First-principles data

Formula & Space group & System & Functional & Remark & Result \\
\hline
YAsS2 & Cm & - & r2SCAN & - & V/N 28 Å³/atom \\
SrPbF6 & R-3 & - & TPSS & - & calculated band gap 3.1 eV \\
Sr3Sc2O7 & I4/mmm & on the lattice of Ba3Sc2O7 & PBEsol & - & DOS within ~0.4 eV of EF 0.956 states/eV per atom \\
MgHg2Zn3O6 & P3m1 & - & r2SCAN & without LO-TO splitting & ω_max(Γ) 596 cm⁻¹ \\
LuCo4Au & F-43m & - & mBEEF & - & electron spin polarization in an energy window around EF -78.23 %; maximum local spin moment 1.683 μ_B \\
TaNbSi3As & Cm & on the lattice of TaNbAsP3 & AM05 & - & DOS within ~0.2 eV of EF 0.753 states/eV per atom \\
delta-HfN & - & +1.6% axial strain in the [111] direction & optB88-vdW & - & DOS within ~0.2 eV of EF 0.309 states/eV per atom; avg. Fermi velocity vF 10.50 10⁵ m/s; E(ε) − E(0) 2.779 meV atom⁻¹; uniaxial stress (+ tensile, − compressive) 4.849 GPa \\
Zr2MgIn & Pmmm & - & HISS & - & bulk elastic modulus 89 GPa \\
Sr2SnO4 & P2_1/m & P = 4 GPa & r2SCAN & without LO-TO splitting & ω_max(Γ) 732 cm⁻¹ \\
Sn3GeSi & R3m & [1-100]–[0001] shear strain: +3.6% & GFN1-xTB (tight binding) & - & E(ε) − E(0) 2.179 meV atom⁻¹; shear stress σs 0.667 GPa \\
InGa5As6 & P31m & -1.5% axial strain in the [11-20] direction & PBEsol & - & V/N 23 Å³/atom \\
Zr3Sc3Ru2Pd4 & I4/mmm & biaxially strained by -0.8% in the (110) plane & r2SCAN+SOC & - & DOS within ~0.4 eV of EF 0.634 states/eV per atom; E(ε) − E(0) 1.812 meV atom⁻¹; average in-plane stress (tensile positive) -2.048 GPa \\